Simulation summary

Sn$_3$PtS$_8$ (space group #10), isolated sheet, layer count 1; MS-PBEl; calculated energy gap 1.96 eV
IrW$_3$O$_8$ (space group #71); DFT (r2SCAN) (remark: doubtful: the cell and its end members may not have kept one structure); enthalpy of mixing ΔH$_{mix}$ from the P42/mnm end members IrO$_2$ and WO$_2$ 2.336 meV per atom
Ca2SnO4 (space group Pbam), Ge substituting for Sn, 1 in 8; r²SCAN+rVV10; calculated widest gap in the density of states around E$_F$ 3.455 eV; calculated highest occupied to lowest unoccupied eigenvalue gap 3.455 eV [experimental value: undoped Ca2SnO4 (Pbam): band gap = 5.05 eV]
Mg$_4$BiSbP$_2$O$_{12}$ (space group #38); WC (remark: doubtful: it includes the strain energy of another functional's geometry); ΔE$_f$ -2.31 eV atom⁻¹
SrMgZn$_2$ (space group #166), (11$\bar{2}$0) surface plane, film thickness 6.9 Å; MACE-MPA-0 (machine-learned potential); E$_{surf}$ 0.62 J/m^2
YInSe$_2$ (space group #160), (11$\bar{2}$0) surface plane, film thickness 8.1 Å; DFT (LDA); E$_{vac}$ − E$_{VBM}$ 4.82 eV
Sr$_3$Si$_2$As$_4$ (space group #15), (001) surface plane, film thickness 12.4 Å; DFT (LDA); CBM depth below vacuum 3.14 eV
BaAgBiTe$_3$ (space group #11), (010) surface plane, film thickness 4.5 Å; DFT (PBEsol); CBM depth below vacuum 3.55 eV
Ta$_5$W$_2$ (space group #166), (0001) surface plane, film thickness 6.5 Å; DFT (r2SCAN); WF 3.68 eV
zircon scandium vanadate, Te$_{Sc}$, substitution level 1/8; DFT (r2SCAN); total spin magnetic moment of the cell 1 Bohr magnetons; highest spin magnetic moment among all atomic sites 0.708 Bohr magnetons
Mo2C (space group P-31m), Si substituting for C (site 1 of 2), 1 in 9; AM05; density of states within about 0.4 eV of the Fermi energy 0.605 states/eV per atom
Hf$_3$Ti$_2$S$_{10}$, isolated sheet; HISS; calculated widest gap in the density of states around E$_F$ 1.860 eV; calculated highest occupied to lowest unoccupied eigenvalue gap 1.860 eV
V4CrMn (space group P4/mmm), neutral Cr-on-V antisite (next to 4 Cr, 1 Mn and 9 V), 24-atom cell; hybrid DFT (HSE06); density of states within about 0.4 eV of the Fermi energy 0.588 states/eV per atom
Ti2Si3 (space group Fmmm); DFT (r2SCAN); density of states within about 0.4 eV of the Fermi energy 0.330 states/eV per atom
B19 VPt, (001) surface plane, film thickness 9.5 Å; DFT (PBEsol); E$_{surf}$ 2.35 J/m^2
Co$_5$CuGa$_4$ (space group #123), (110) surface plane, film thickness 8.0 Å; HSEsol; density of states within about 0.2 eV of the Fermi energy 0.177 states/eV per atom; spin polarization near the Fermi level 41.90 %; highest spin magnetic moment among all atomic sites 1.940 Bohr magnetons